DFT results

formula, space group, case, theory, remark, result, experiment
ordered Hf0.5Ti0.5I2.5Br0.5, "Amm2, orthorhombic", "m/n superlattice, m = 2, n = 2", rev-vdW-DF2, -, mass density 5.581 g/cm3; mean nearest-neighbour (NN) spacing 2.759 angstrom; lattice parameter a 12.67 angstrom; b-axis length 12.50 angstrom; lattice constant c 7.069 angstrom; average bond length from Ti to its 7 closest atoms 2.814 angstrom, -
Mg2CoRhGa3, "Cm, monoclinic", "m/n superlattice, m = 1, n = 1", r2SCAN, -, mass density 6.275 g/cm3; mean nearest-neighbour (NN) spacing 2.480 angstrom; b-axis length 3.735 angstrom; conventional unit cell angle β 112.4 °; average bond length from Co to its 10 closest atoms 2.609 angstrom; average bond length from Rh to its 10 closest atoms 2.658 angstrom, -
Mn2FeCo, "Amm2, orthorhombic", "m/n superlattice, m = 1, n = 1", r2SCAN, -, mass density 9.164 g/cm3; mean nearest-neighbour (NN) spacing 2.335 angstrom; lattice parameter a 3.842 angstrom; b-axis length 2.422 angstrom; lattice constant c 17.50 angstrom; average bond length from Co to its 11 closest atoms 2.407 angstrom, -
AuAlZn, P4/nmm, 1 + 1 superlattice, r2SCAN, -, mass density 8.835 g/cm3; mean nearest-neighbour (NN) spacing 2.592 angstrom; lattice parameter a 4.310 angstrom; lattice constant c 5.855 angstrom; average bond length from Al to its 4 closest atoms 2.563 angstrom; average bond length from Zn to its 4 closest atoms 2.648 angstrom, -
Y4AlGaSn4, Pmmm, 1 + 1 superlattice, r2SCAN, -, mass density 6.036 g/cm3; mean nearest-neighbour (NN) spacing 2.973 angstrom; lattice parameter a 4.202 angstrom; b-axis length 6.771 angstrom; lattice constant c 8.964 angstrom; average bond length from Ga to its 8 closest atoms 3.059 angstrom, -
TiFeIrAl, "F-43m, cubic", -, HSE06, -, mass density 10.26 g/cm3; mean nearest-neighbour (NN) spacing 2.570 angstrom; lattice parameter a 5.934 angstrom; average bond length from Al to its 8 closest atoms 2.570 angstrom, -
ZrSnS2Te2, "Cc, monoclinic", -, PBEsol, -, mass density 5.276 g/cm3; mean nearest-neighbour (NN) spacing 2.651 angstrom; lattice parameter a 10.63 angstrom; b-axis length 11.37 angstrom; lattice constant c 7.536 angstrom; conventional unit cell angle β 133.0 °, -
WMnO4, "Cmcm, orthorhombic", -, r2SCAN, not the ground state, mass density 5.929 g/cm3; mean nearest-neighbour (NN) spacing 1.831 angstrom; lattice parameter a 5.868 angstrom; b-axis length 8.752 angstrom; lattice constant c 6.605 angstrom; average bond length from W to its 4 closest atoms 1.784 angstrom, "WMnO4 (huebnerite, P2/c): density = 7 g/cm³"
TaCo2, Fd-3m, -, PBEsol, -, mass density 13.54 g/cm3; mean nearest-neighbour (NN) spacing 2.484 angstrom; lattice parameter a 6.643 angstrom; average bond length from Co to its 6 closest atoms 2.349 angstrom, "a = 6.765 Å (MgCu2 type); TaCo2 (α, MgZn2 type, P63/mmc): density = 12.73 g/cm³ (X-ray density, X-ray diffraction)"
hcp Pd, P63/mmc, -, r2SCAN, -, mass density 11.78 g/cm3; mean nearest-neighbour (NN) spacing 2.738 angstrom; lattice parameter a 2.738 angstrom; lattice constant c 4.621 angstrom; average bond length from Pd to its 12 closest atoms 2.769 angstrom, "Pd (cubic, Fm-3m): density = 12 g/cm³ (293 K)"
B2 MoW, Pm-3m, 1 + 1 superlattice, r2SCAN, -, mass density 14.74 g/cm3; mean nearest-neighbour (NN) spacing 2.736 angstrom; lattice parameter a 3.159 angstrom; average bond length from W to its 8 closest atoms 2.736 angstrom; average bond length from Mo to its 8 closest atoms 2.736 angstrom, -
Mg2ZrTiO6, R3, 2 + 2 superlattice, r2SCAN, -, mass density 4.354 g/cm3; mean nearest-neighbour (NN) spacing 1.968 angstrom; lattice parameter a 5.175 angstrom; lattice constant c 28.00 angstrom; average bond length from Ti to its 3 closest atoms 1.886 angstrom; average bond length from Zr to its 3 closest atoms 2.012 angstrom, -
ordered Hf0.5Zr0.5GaSn2, "Cmme, orthorhombic", "m/n superlattice, m = 2, n = 2", r2SCAN, -, mass density 8.546 g/cm3; mean nearest-neighbour (NN) spacing 3.004 angstrom; lattice parameter a 6.039 angstrom; b-axis length 9.350 angstrom; lattice constant c 12.17 angstrom; average bond length from Zr to its 12 closest atoms 3.129 angstrom, -
ordered TaMo1.5W1.5, "Pmmn, orthorhombic", "m/n superlattice, m = 2, n = 2", r2SCAN, -, mass density 15.30 g/cm3; mean nearest-neighbour (NN) spacing 2.745 angstrom; lattice parameter a 4.512 angstrom; b-axis length 9.042 angstrom; lattice constant c 6.389 angstrom; average bond length from W to its 8 closest atoms 2.764 angstrom, -
BaSrCaIn2Sb4, Cm, 1 + 1 superlattice, r2SCAN, -, mass density 5.399 g/cm3; mean nearest-neighbour (NN) spacing 3.042 angstrom; lattice parameter a 16.97 angstrom; b-axis length 4.719 angstrom; lattice constant c 7.969 angstrom; conventional unit cell angle β 108.8 °, -
Ba2SrMgSe2S2, "Pm, monoclinic", "m/n superlattice, m = 1, n = 1", HSE06, -, mass density 4.344 g/cm3; mean nearest-neighbour (NN) spacing 2.949 angstrom; lattice parameter a 7.523 angstrom; b-axis length 4.353 angstrom; lattice constant c 7.534 angstrom; conventional unit cell angle β 109.4 °, -